Relaxed structures from a DFT study of the gas-phase protolysis TiBr4 + CH3SH → Ti(CH3S)Br3 + HBr

They can include metastable forms and fragments. Learned potentials proposed many of the starting structures.

A free molecule (3 Br, 1 C, 3 H, 1 S and 1 Ti atoms, singlet), relaxed in ωB97X-D3(BJ):
9
pbc="F F F"
Ti 0.492 -1.047 0.748
Br 2.51 -0.756 -0.374
Br 0.838 -1.857 2.872
Br -0.95 -2.426 -0.449
C -0.586 1.239 -0.696
H -1.646 1.346 -0.962
H -0.159 0.431 -1.31
H -0.034 2.162 -0.918
S -0.464 0.909 1.089

The reactants' complex (4 Br, 1 C, 4 H, 1 S and 1 Ti atoms, singlet), relaxed in ωB97X-D3(BJ):
11
pbc="F F F"
Ti -0.064 0.579 1.618
Br 0.184 1.991 3.453
Br -1.115 2.077 0.159
Br -1.459 -1.015 2.631
Br 2.219 0.151 1.244
C 0.404 -0.484 -1.828
H 0.179 -1.141 -2.678
H 0.008 0.526 -1.993
H 1.491 -0.433 -1.681
S -0.272 -1.191 -0.318
H -1.577 -1.058 -0.606
